Simulation summary

Task: estimate the SevenNet-0 (machine-learned potential) result for an Al_Zr^{×} center in tetragonal AlPd9Zr2 (P4/mmm, No. 123) (24-atom cell, μi = μi(pure element)).
Answer: formation enthalpy 0.77 eV

Task: estimate the AM05 result for an In_i^{×} center in trigonal In3Pt2RhLa3 (P31m, No. 157) (27-atom cell, μi = μi(pure element)) (remark: doubtful: it includes the strain energy of another functional's geometry).
Answer: formation enthalpy 1.75 eV

Task: estimate the r²SCAN+rVV10 result for an Al_Sc^{×} center in orthorhombic AlGaZnSc (Pmmm, No. 47) (32-atom cell, μi = μi(pure element)).
Answer: formation enthalpy 2.95 eV

Q: What does PET-OMat-S (machine-learned potential) give for a neutral Ge vacancy (site 5 of 7) in Ge7Si3C4 (Cm) (42-atom cell, from the pure elements)?
A: The formation enthalpy is -1.28 eV.